Calculated properties

HSE06 hybrid DFT predicts that Zn2CdMgS4 (space group #121) has a highest zone-centre vibration of the computed cell of 366.1 cm⁻¹.
EAM (force field) predicts that Co2PdPt (space group #65) has a highest zone-centre vibration of the computed cell of 274.9 cm⁻¹.
HSE06+D3 predicts that LiH3S2 (space group #12) has a highest zone-centre vibration of the computed cell of 2695 cm⁻¹.
HSE06 hybrid DFT predicts that Ag2Y2SeS3 (space group #8) has a highest zone-centre vibration of the computed cell of 283.9 cm⁻¹ and an energy of mixing from YAgS2 and YAgSe2 in the C2/m structure of 5.205 meV/atom.
DFT (PBEsol) predicts that Cd2Zn2SeS2Te (space group #8) has a highest zone-centre vibration of the computed cell of 285.7 cm⁻¹, an energy of mixing from Zn4SeS2Te and Cd4SeS2Te in the Cm structure of 2.931 meV/atom and a hole mass (harmonic mean over directions) of 0.219 m_e.
r2SCAN meta-GGA gives Cu4Cs4Te3Se (space group #8) a highest zone-centre vibration of the computed cell of 305.0 cm⁻¹ and an energy of mixing from CsCuSe and CsCuTe in the Cmcm structure of 3.683 meV/atom.
HSE06 hybrid DFT gives Ni3PtAl8 (space group Pm-3m) (remark: doubtful) a highest zone-centre vibration of the computed cell of 371.3 cm⁻¹.
MACE-MPA-0 (machine-learned potential) predicts that SrNiSiGe2 (space group Fmm2) has a highest zone-centre vibration of the computed cell of 288.4 cm⁻¹ and an energy of mixing from SrNiSi3 and SrNiGe3 in the I4mm structure of 14.64 meV/atom.
r2SCAN+D3(BJ)-ATM predicts that TiO2 (space group Pa-3) (on the lattice of GeO2) has a highest zone-centre vibration of the computed cell of 794.5 cm⁻¹.
r2SCAN meta-GGA predicts that MgRb2I3Cl (space group #71) has a highest zone-centre vibration of the computed cell of 253.8 cm⁻¹.
r2SCAN meta-GGA gives Bi2O2Te (space group I4/mmm) a highest zone-centre vibration of the computed cell of 475.4 cm⁻¹.
MACE-MPA-0 (machine-learned potential) predicts that SnSiGe3O9 (space group #5) has a highest zone-centre vibration of the computed cell of 864.1 cm⁻¹.